First-principles data

Q: What does r²SCAN+rVV10 on r²SCAN geometries give for cleavage along a (111) plane decorated with H interstitials in Si in Fd-3m (H areal density 15.61 nm⁻², i.e. 2 per 2D primitive cell, uncharged cell, interlayer spacing 2.36 Å at the cut) (remark: not checked against measurements; the guests by themselves already part the crystal)?
A: The change in relaxed ideal work of fracture per H atom (energy at the new surface minus that in the bulk, negative if embrittling) is -1.32 eV, the relaxed (W_sep − W_sep,pure)/W_sep,pure is -97.4 % and the relaxed cleavage energy (sum over both faces) is 0.090 J/m².